According to rev-vdW-DF2, the surface step Ir(acac)(CO)$_{2}$* → Ir(acac)(CO)* + CO* on Si-precovered Ir(211) (2.2 Si/nm²) (1.82 nm² cell, acac: acetylacetonate) has a transition-state Ir–C bond length for the bond being broken of 2.57 Å, a magnitude of the imaginary frequency at the transition state in the rigid-slab approximation of 77 cm⁻¹, a Bader charge on the adsorbate in the transition state (net) of -0.43 e and a zero-point energy correction to the forward activation energy of -0.02 eV.